Simulation summary

Q: What does RPBE//rev-vdW-DF2 give for CN adsorbed on the η2-phase CuAl (001) surface, Al/Cu-terminated, in the b < c < a cell setting (slab cell with a surface area of 1.23 nm²) (remark: not checked against measurements; the surface itself rearranges; may be far too high, as forms that rebuild the surface were set aside)?
A: The integral formation energy per adsorbate at 9.7 nm⁻² coverage, vs. CH4(g), NH3(g) and H2(g) is 3.16 eV.